First-principles data

BaPt4Cd [F-43m] / optB86b-vdW / mean atomic volume 20 Å³/atom